Computed values

Calculations on a surface O atom (bonded to H and Si, and to Hf of the adsorbate; level with the adsorbate-free surface's top heavy atom) beside the adsorbed product of the step Hf-O-H* + SiH(NMe2)3 → Hf-O-SiH(NMe2)2* + HNMe2 (earlier: HfCl4 binds at O-H and loses Cl as HCl, then H2O replaces the grafted group's Cl with OH, releasing HCl (three times)) on silanol-terminated SiO2 (α-cristobalite, (101) face) with 4.9 single ≡Si–OH sites per nm² (surface coverage 0.61 nm⁻²) with r2SCAN+rVV10 (remark: the product may have lower forms) yield a bond length O-H of 0.97 Å, a bond length O-Si of 1.67 Å and a bond length O-Hf (to the adsorbate) of 2.39 Å.

Calculations on a surface O atom (bonded to H and 2 Al, and to Al of the adsorbate; donating 2 H bonds to O; level with the adsorbate-free surface's top heavy atom; one of 2 alike) beside the adsorbed product of the step O-AlMe(OiPr)* + H2O → O-Al(OH)(OiPr)* + CH4 (earlier: AlMe2(OiPr) monomer binds at O-H and loses Me as CH4) on hydroxylated α-Al2O3(0001) slab carrying 15.3 bridging OH groups per square nanometer of surface (surface coverage 0.73 nm⁻²) with r2SCAN+rVV10 (remark: the product may have lower forms) yield a bond length O-H of 0.98 Å, a shortest bond length O-Al of 1.87 Å, a longest bond length O-Al of 1.96 Å, a bond length O-Al (to the adsorbate) of 2.12 Å and a shortest hydrogen-bond length from H to its acceptor (donated to O) of 2.00 Å.

Calculations on a surface O atom (bonded to H and 2 Hf, and to Hf of the adsorbate; 0.3 Å above the adsorbate-free surface's top heavy atom) beside reacted Hf(NMe2)4 (turned into C8H25HfN4 (with H from the slab, on Hf and O)) on hydroxylated m-HfO2(001) slab with 7.6 bridge-bonded OH per nm² of surface (surface coverage 0.95 nm⁻²) with r2SCAN+rVV10 (remark: other products may be lower) yield a bond length O-H of 0.97 Å, a shortest bond length O-Hf of 2.23 Å, a longest bond length O-Hf of 2.41 Å and a bond length O-Hf (to the adsorbate) of 2.32 Å.